Compound  Case  Method  Remark  Energetically favored charge state with the Fermi level at the top of the valence band of amorphous InGaZnO4 [e]  Equilibrium defect charge in the n-type limit, E_F = E_C of amorphous InGaZnO4 [e]
N_O point defect close to the interface of amorphous Al2O3 on amorphous InGaZnO4  at a depth of 0.6 Å in amorphous InGaZnO4 from interface 2  HISS  one site in one model; shallow levels aren't counted; includes a wider rearrangement of the stack; a more oxidized form may be more stable; its depth differs with its charge  5  -1
Zn_Si point defect close to the interface of amorphous SiO2 on amorphous InGaZnO4  z = 0.5 Å into a-SiO2 (z = 0 at interface 2), bonding neighbors: 4 O  TASK  one site in one model; shallow levels aren't counted; includes a wider rearrangement of the stack  -1  -2
C on O's site near the interface of amorphous HfO2 on amorphous InGaZnO4  6.7 Å into the amorphous InGaZnO4 from interface 1  TASK  one site in one model; shallow levels aren't counted; includes a wider rearrangement of the stack  6  2